First-principles data

r²SCAN run on Ba3SrCa2Mo2O12 in P-4m2 finished: formation energy from the elements = -2.97 eV atom⁻¹
PBE run on trigonal HgCd2S2Se in No. 156 finished: formation energy from the elements = -0.45 eV atom⁻¹
PBE run on YScAl4N6 in Pm finished: formation energy from the elements = -1.21 eV atom⁻¹
revTPSS run on monoclinic TiGe2O6 in No. 5 (remark: doubtful: it includes the strain energy of another functional's geometry) finished: formation energy from the elements = -2.07 eV atom⁻¹
rVV10 run on monoclinic MoWO6 in No. 6, 2D sheet, 1L finished: formation energy from the elements = -2.13 eV atom⁻¹
PBE+D3 run on low quartz (silicon(IV) oxide) (remark: doubtful: it includes the strain energy of another functional's geometry) finished: formation energy from the elements = -2.73 eV atom⁻¹; vs experiment: formation enthalpy = -910.94 kJ/mol (alpha quartz)
LDA run on 3R-niobium(IV) selenide (remark: doubtful: it includes the strain energy of another functional's geometry) finished: formation energy from the elements = -0.89 eV atom⁻¹
MACE-MPA-0 (machine-learned potential) run on tetragonal SnCuO2 in No. 99, 2D sheet, 1L (remark: doubtful: it includes the strain energy of another functional's geometry) finished: formation energy from the elements = -0.96 eV atom⁻¹
PET-OMat-S (machine-learned potential) run on cubic palladium diselenide in No. 205 finished: formation energy from the elements = -0.27 eV atom⁻¹
r²SCAN run on orthorhombic MoSnO5 in No. 26 finished: formation energy from the elements = -1.71 eV atom⁻¹
LDA run on trigonal In3P2As in No. 164 (remark: doubtful: it includes the strain energy of another functional's geometry) finished: formation energy from the elements = -0.04 eV atom⁻¹
PBE+D3(BJ) run on monoclinic Al5As3Sb2 in No. 8 (remark: doubtful: it includes the strain energy of another functional's geometry) finished: formation energy from the elements = -0.26 eV atom⁻¹